formula; space group; functional; remark; result
Sc2GaF9; P-3m1; r2SCAN meta-GGA; -; "optical permittivity ε_opt 2.10; ε_ion 4.64; index of refraction (n) 1.45; optical birefringence 0.001; reflectivity below the band gap 0.034; αel 11.8 Å³ per formula unit"
FeC₆N₆H₄; P2₁/c, #14; r2SCAN and r2SCAN+rVV10; -; "optical permittivity ε_opt 2.78; ε_ion 1.92; index of refraction (n) 1.67; optical birefringence 0.061; reflectivity below the band gap 0.062; αel 19.6 Å³ per formula unit"
Au1 La1 S1 Se2 Sr1; Cmcm, #63; r2SCAN and r2SCAN+rVV10; -; "optical permittivity ε_opt 7.17; index of refraction (n) 2.68; optical birefringence 0.134; reflectivity below the band gap 0.208; αel 24.7 Å³ per formula unit; highest polar longitudinal optical phonon frequency 249 1/cm"
Al1 Fe4 Si2 V1; R3̄m, #166; r2SCAN meta-GGA; -; "optical permittivity ε_opt 29.3; ε_ion 25.8; index of refraction (n) 5.42; optical birefringence 0.066; reflectivity below the band gap 0.474; αel 18.4 Å³ per formula unit"
CaEr2S4; Pnma; HSE06 hybrid DFT; -; "optical permittivity ε_opt 5.34; index of refraction (n) 2.31; optical birefringence 0.097; reflectivity below the band gap 0.157; αel 22.9 Å³ per formula unit"
Pr4 S12 Si3; R3c, #161; r2SCAN meta-GGA; -; "optical permittivity ε_opt 6.22; ε_ion 16.0; index of refraction (n) 2.49; optical birefringence 0.013; reflectivity below the band gap 0.183; αel 65.4 Å³ per formula unit"
FeNbO4; C2/m; HSE06 hybrid DFT; -; "optical permittivity ε_opt 4.70; index of refraction (n) 2.17; optical birefringence 0.093; reflectivity below the band gap 0.136; αel 10.1 Å³ per formula unit"
Al1 Bi1 O6 Te1; P3̄1c, #163; r2SCAN meta-GGA; -; "optical permittivity ε_opt 4.43; ε_ion 18.2; index of refraction (n) 2.11; optical birefringence 0.034; reflectivity below the band gap 0.127; αel 14.3 Å³ per formula unit"
Cd4 S1 Te3; Pmn2₁, #31; HSE06 hybrid DFT; -; "optical permittivity ε_opt 6.52; index of refraction (n) 2.55; optical birefringence 0.027; reflectivity below the band gap 0.191; αel 39.5 Å³ per formula unit"
Y2CoPtO6; P21/c; r2SCAN+U and HSE06; -; "optical permittivity ε_opt 5.17; ε_ion 10.3; index of refraction (n) 2.27; optical birefringence 0.061; reflectivity below the band gap 0.151; αel 16.1 Å³ per formula unit"
Mo2 Na1 O12 P3; C2, #5; r2SCAN+U and HSE06; -; "optical permittivity ε_opt 3.30; ε_ion 5.27; index of refraction (n) 1.82; optical birefringence 0.059; reflectivity below the band gap 0.084; αel 25.0 Å³ per formula unit"
Ca2N2S; C2/c; r2SCAN and HSE06; -; "optical permittivity ε_opt 5.33; ε_ion 8.57; index of refraction (n) 2.31; optical birefringence 0.448; reflectivity below the band gap 0.156; αel 12.2 Å³ per formula unit"
NiAlS2; I212121; HSE06 hybrid DFT; -; "optical permittivity ε_opt 6.37; index of refraction (n) 2.52; optical birefringence 0.023; reflectivity below the band gap 0.187; αel 10.9 Å³ per formula unit"
Ba2 O6 Ru1 Sc1; Fm3̄m, #225; r2SCAN and HSE06; -; "optical permittivity ε_opt 5.43; ε_ion 24.9; index of refraction (n) 2.33; optical birefringence 0.000; reflectivity below the band gap 0.160; αel 19.2 Å³ per formula unit"
Cu2 Se4 Sn1 Sr1; I222, #23; r2SCAN and r2SCAN+rVV10; has imaginary modes; "optical permittivity ε_opt 8.03; index of refraction (n) 2.83; optical birefringence 0.413; reflectivity below the band gap 0.229; αel 33.4 Å³ per formula unit; highest polar longitudinal optical phonon frequency 272 1/cm"
Mg1 O3 Pt1; R3c, #161; HSE06 hybrid DFT; -; "optical permittivity ε_opt 6.72; index of refraction (n) 2.59; optical birefringence 0.103; reflectivity below the band gap 0.196; αel 8.22 Å³ per formula unit"
Al7 B1 N8; Cm, #8; HSE06 hybrid DFT; -; "optical permittivity ε_opt 4.27; index of refraction (n) 2.07; optical birefringence 0.035; reflectivity below the band gap 0.121; αel 19.5 Å³ per formula unit"
Ba3 Ir1 Na1 O6; R3̄c, #167; HSE06 hybrid DFT; -; "optical permittivity ε_opt 4.40; index of refraction (n) 2.10; optical birefringence 0.056; reflectivity below the band gap 0.126; αel 22.4 Å³ per formula unit"
NiV₂O₆·4H₂O; C2/c, #15; r2SCAN+U and HSE06; -; "optical permittivity ε_opt 3.15; ε_ion 3.90; index of refraction (n) 1.77; optical birefringence 0.110; reflectivity below the band gap 0.078; αel 20.4 Å³ per formula unit"
double perovskite LiLa₂RuO₆; -; HSE06 hybrid DFT; -; "optical permittivity ε_opt 5.06; index of refraction (n) 2.25; optical birefringence 0.039; reflectivity below the band gap 0.148; αel 16.9 Å³ per formula unit"
Ba5 Ga6 O14; Cmc2₁, #36; HSE06 hybrid DFT; -; "optical permittivity ε_opt 3.23; index of refraction (n) 1.80; optical birefringence 0.016; reflectivity below the band gap 0.081; αel 41.3 Å³ per formula unit"
Ba1 Ge6 N8; Imm2, #44; r2SCAN meta-GGA; -; "optical permittivity ε_opt 5.12; ε_ion 8.34; index of refraction (n) 2.26; optical birefringence 0.065; reflectivity below the band gap 0.150; αel 28.7 Å³ per formula unit"
Bi1 In1 Ni2 O6; R3, #146; r2SCAN+U and HSE06; -; "optical permittivity ε_opt 5.22; ε_ion 6.61; index of refraction (n) 2.28; optical birefringence 0.065; reflectivity below the band gap 0.153; αel 16.2 Å³ per formula unit"
C₂H₄Ba₂F₂O₆S₂; P2₁/c, #14; r2SCAN and r2SCAN+rVV10; -; "optical permittivity ε_opt 2.57; ε_ion 4.28; index of refraction (n) 1.60; optical birefringence 0.036; reflectivity below the band gap 0.053; αel 18.9 Å³ per formula unit"